Calculated properties

the reaction (Cp)* → cyclo[CCHCHCHCH]* + H* on Co/Si-terminated CoSi2(110) by RPBE//rev-vdW-DF2 -> activation barrier from the adsorbed reactant 1.41 eV
gas-phase AsO⁺ production via e⁻ + AsO(OH) → AsO⁺ + OH + 2e⁻ by CCSD(T)//ωB97X-D3(BJ) (remark: not checked against measurements) -> thermochemical threshold energy at 0 K 12.21 eV
aluminum arsenide, Ge-for-Al substitution, most favourable atomic arrangement for each defect charge by DFT-r2SCAN (remark: not checked against measurements) -> isotropic principal value of the elastic dipole (positive if it expands the crystal) (charge +1, Fermi level at the valence band top) 0.1 eV
cubic metallic rhodium (Fm-3m, #225), nitrogen atoms inserted at random interstitial positions, mean over directions with stationary atoms, 12.0 defects for every 100 sites of the host lattice by LDA + Kubo-Greenwood on PBEsol geometries (remark: not checked against measurements) -> residual resistivity 25.7 μΩ cm, residual resistivity per defect concentration 2.1 μΩ cm per % of sites
surface decomposition of SiI3* to SiI2* + I* on the Si termination of NbSi2(10-12) by rev-vdW-DF2 -> I-Si distance in the transition state (breaking bond) 3.25 Å, magnitude of the transition state's imaginary frequency (rigid slab) 46 cm-1, net Bader charge on the adsorbate in the transition state -0.52 e, zero-point correction to the forward barrier -0.01 eV
gas-phase reaction HfI4 + H2O → HfI3(OH) + HI by ωB97M(2)//PBE0-D3(BJ) (remark: not checked against measurements; the barrier from the reactants' complex may be much higher) -> activation enthalpy at 298 K (one step, from separated reactants) 26.3 kJ/mol
V_O near the a-Al2O3/a-InGaZn4O7 interface, site in the amorphous Al2O3 film, 3.0 Å off interface 1, CN = 3 (Al), electron chemical potential at the a-InGaZn4O7 VBM, with respect to O2 molecules by DFT-r2SCAN (remark: one site in one model; not checked against measurements) -> formation energy (charge 0) 6.98 eV
amorphous mixed oxide of indium, gallium and zinc in the atomic proportions 1:3:6, Zn atom (bonded to 4 O; 2.38 Å from the defect) at interstitial H (charge -1; as a hydroxyl; nearest metals Zn at 2.4 Å, Ga at 2.4 Å, Zn at 2.6 Å, Ga at 2.9 Å and Zn at 3.2 Å) by LAK on r²SCAN geometries (remark: such values missed their lab check; a learned potential made the glass; it may ionize in a larger cell; metals trap two of the electrons, and in HSE06 such forms are almost never as stable as charge +1) -> quadrupole coupling C_Q of ⁶⁷Zn -11.0 MHz
melt-quenched amorphous InGaZnO4 (quench rate 270 K/ps), 12 O atoms (those within 4 Å of the defect) at an O vacancy holding one H (charge +1; as H on metal; the missing O was bonded to 1 In, 1 Ga and 2 Zn; nearest metals Zn at 1.6 Å, In at 2.2 Å, Zn at 2.6 Å, Ga at 3.1 Å and In at 3.4 Å) by DFT-r2SCAN (remark: not checked against measurements; a learned potential made the glass; includes a lasting rearrangement of the glass; without the cell's charged background, about 0.2 eV higher per unit of positive charge) -> mean initial-state O 1s binding-energy shift (relative to the same atoms without the defect) -0.06 eV
gaseous ScCl2(OSiMe3) by PBE0-D3(BJ) -> dipole moment 3.10 D, HOMO energy -8.38 eV, theoretical HOMO-LUMO gap 5.85 eV, zero-point energy 308.4 kJ/mol, standard entropy at 298 K 501 J/(mol K), harmonic wavenumber of the strongest infrared band 995 cm-1
a-HfO2 with 6.7 F/nm², etch step *HfF4 + HF(g) → *HfF4-F + H (on 1 O) (HF splitting its H-F bond), one Hf at the site coordinated before the step to O at 1.96, 2.03 and 2.03 Å and F at 2.16, 2.18, 2.25 and 2.43 Å, 1.19 nm² simulation cell by r²SCAN+rVV10 (remark: one patch of a glass that a learned potential made; one site of one small amorphous model; other bonds change too; the product isn't quite the equation's; the surface is metastable, as it has a lower form) -> zero-point correction to the reaction energy (from the separated reactants to the product) 0.12 eV
CH3CH2CH2CH adsorbed on Pt(111) by optB88-vdW//rev-vdW-DF2 (remark: the same calculation in rev-vdW-DF2 missed its lab check) -> formation energy (against CH4(g) and H2(g)) 2.21 eV
corundum (aluminium oxide), Al vacancy defect, N↑ − N↓ equivalent to 1 μB at q = -2 and 0 μB at q = -3 by DFT-r2SCAN (remark: less sure for a partly filled level; from an extrapolated curve; such barriers missed their lab check, and real ones can be far lower) -> classical capture barrier from the configuration-coordinate curves (hole capture at charge -3) 0.26 eV
germanium (Fd-3m, #227), ordered alloy with Sn substituting for 1 of 8 Ge atoms, P-43m Ge7Sn cell, zero net charge, [111] tensile loading, transverse and shear stresses relaxed by DFT-r2SCAN -> volume change (at 15% tensile strain) 11.8 %, volume change (at 17.5% tensile strain) 13.7 %, volume change (at 20% tensile strain) 15.4 %
clean NiSi(010) (Pnma setting, b the shortest axis), Cl atom (bonded to Si, and to Ni of the surface; one of 2 alike) of intact adsorbed SiHCl3, at a coverage of 0.89/nm² by r²SCAN ΔSCF on r²SCAN+rVV10 geometries (remark: not checked against measurements; the thin slab distorts; the surface is metastable, as it has a lower form; at best metastable, as a reacted form is lower) -> core-level Cl 2p3/2 binding-energy shift (relative to Cl bonded to Si in gaseous SiHCl3, after adding the adsorbate-free surface's work function) -3.34 eV, initial-state part of the Cl 2p3/2 shift (relative to Cl bonded to Si in gaseous SiHCl3, after adding the adsorbate-free surface's work function) -0.37 eV, final-state (screening) part of the Cl 2p3/2 shift (relative to Cl bonded to Si in gaseous SiHCl3, after adding the adsorbate-free surface's work function) -2.97 eV
near-interface trivalent germanium (two Ge back bonds, one O back bond), Al2O3 on Ge(001), 0.3 Å into the Ge from interface 2, the lower (001) face of Ge against Al2O3, total charge 0, reaction: Ge• + HF → Ge-F + H by HISS (remark: one path at one site in one model; the released atom ends up bonded, not free; the start is hardly a minimum; not checked against measurements) -> energy of the initial state relative to the neutral dangling bond alone and HF in the gas 0.13 eV
decomposition N(CH3)2* → CH3NCH2* + H* over Al-terminated γ-TiAl(110) by optB88-vdW//rev-vdW-DF2 (remark: the same calculation in rev-vdW-DF2 missed its lab check) -> activation barrier from the adsorbed reactant 1.28 eV
orthorhombic Hf0.5Zr0.5O2(100) slab supported on non-crystalline SiO2, O atom (bonded to 2 Zr at 2.03 to 2.10 Å and 1 Hf at 2.15 Å; 5.8 Å into the orthorhombic Hf0.5Zr0.5O2 from the interface) in a stack by PBEsol ΔSCF on HSE06 geometries (remark: atoms' shifts narrowly missed their lab check; one small model of the interface; the alloy is an ordered stand-in) -> core-level O 1s binding-energy shift (relative to the mean line inside the orthorhombic Hf0.5Zr0.5O2) -0.10 eV, initial-state part of the O 1s shift (relative to the mean line inside the orthorhombic Hf0.5Zr0.5O2) -0.08 eV, final-state (screening) part of the O 1s shift (relative to the mean line inside the orthorhombic Hf0.5Zr0.5O2) -0.02 eV
isolated Y⁰–W⁰ atom pair, lowest-lying state found, central collision (b = 0), energy in the centre-of-mass frame by scalar-relativistic ωB97M-V (remark: not checked against measurements; lacks spin-orbit coupling, which matters here) -> distance of closest approach (at 1 eV) 1.877 Å, distance of closest approach (at 3 eV) 1.784 Å, distance of closest approach (at 10 eV) 1.621 Å, distance of closest approach (at 30 eV) 1.420 Å, distance of closest approach (at 100 eV) 1.171 Å
antipolar orthorhombic (Pbca) ZrO2 with Sc on 3.12% of the cation sites and Nb on 3.12% of the cation sites, stress-free, one quasi-random Zr30ScNbO64 cell by r²SCAN+rVV10 -> effective coordination number of Sc 6.8, mean bond length of Sc 2.170 Å, effective coordination number of Zr 6.8, mean bond length of Zr 2.148 Å, effective coordination number of Nb 6.6, mean bond length of Nb 2.051 Å
alpha-germanium monotelluride, O at an interstitial site, μi = μi(pure element) for every species by r²SCAN+rVV10 with HSE06 band edges (remark: a lower state may be missing; not checked against measurements) -> formation energy with Fermi level in mid gap -1.27 eV, most stable charge with Fermi level in mid gap -2 e
thermal ALD of CoSi on Co/Si-terminated CoSi(100) from Co(CH2CHCH2)(CO)3, then SiH2I2, doses: 10 Pa for 2 s then 100 Pa for 10 s, with 5 s purges by a mean-field microkinetic model on r²SCAN+rVV10//rev-vdW-DF2 (worse than guessing on published processes) (remark: this model missed its lab check; growth from the precursor alone may be false; the model has no sink for the precursor's carbon, so any that stays limits growth; some by-products' volatility is assumed; the slab's lower magnetic state isn't used; self-limited growth, off the film's composition, with solid C favoured) -> net Co growth per cycle (200 °C) 5.7 atoms/nm², net Si growth per cycle (200 °C) 11 atoms/nm², net Co growth per cycle (300 °C) 7.1 atoms/nm², net Si growth per cycle (300 °C) 14 atoms/nm², net Co growth per cycle (400 °C) 1.8 atoms/nm², net Si growth per cycle (400 °C) 3.7 atoms/nm²
Si(100)-(2×1), with one H on each dimer atom, TiBr4 adsorbed, 1.18 nm² cell by HSE06-D3(BJ)//r²SCAN+rVV10 (remark: not checked against measurements) -> molecular adsorption energy (negative if bound) -0.65 eV
polar o-HfO2 co-doped on the cation sublattice with Gd (3.12%) and Ta (3.12%), zero pressure, one Hf30GdTaO64 SQS by DFT-PBEsol (remark: not checked against measurements) -> mean optical permittivity 5.16